Computed values

Meep, on r²SCAN+U with the gap of HSE06 gives delafossite AlCuO2 in R-3m an ER of the wire-grid polarizer (WGP) at 193 nm of 14.7 dB and a wire-grid polarizer transmittance at 193 nm of 25 %.
HSE06 predicts that Sr2TmNbO6 in Imm2 (remark: 4f levels left out) has a computed bandgap energy of 4.54 eV.